DFT results

| Formula | Symmetry | Functional | Result |
|---|---|---|---|
| SnInCsCl6 | P312, trigonal | r2SCAN+rVV10 | electric field gradient V_zz at Cs -3.98 ×10²¹ V/m²; EFG asymmetry parameter η at the Cs site 0.00; modulus of the cesium nuclear quadrupole coupling e²Qq/h 0.330 MHz; highest nuclear quadrupole resonance frequency of cesium 0.071 MHz; electric field gradient V_zz at In -0.38 ×10²¹ V/m²; EFG asymmetry parameter η at the In site 0.00 |
| CoYAsH | P4/nmm, tetragonal | r2SCAN | E_form -0.8 eV/atom |